First-principles data

4H-silicon carbide, molybdenum on the silicon site (MoSi), 4H polytype, charge -1, spin 3/2, on the quasi-cubic site of Si, about Cs symmetry, nucleus: Mo with 4 C at 2.05 to 2.09 Å, part of the defect and with the most spin by DD-PBE0 on HSE06 geometries (remark: transition-metal guests' couplings missed their lab check; the orbital term is left out, and may be large) → isotropic ⁹⁵Mo hyperfine coupling a 40.5 MHz, axial ⁹⁵Mo hyperfine coupling b (A∥ = a + 2b) -6.70 MHz
cubic indium oxide, molybdenum-gallium pair (MoIn–GaIn), charge +1, spin 1, on the In site with 6 O at a mean 2.18 Å and the In site with 6 O at a mean 2.19 Å, about C1 symmetry, nucleus: Mo with 6 O at 2.00 to 2.17 Å, part of the defect and with the most spin by DFT-HSE06 (remark: transition-metal guests' couplings missed their lab check; the orbital term is left out, and may be large) → isotropic ⁹⁵Mo hyperfine coupling a 84.1 MHz, axial ⁹⁵Mo hyperfine coupling b (A∥ = a + 2b) -10.3 MHz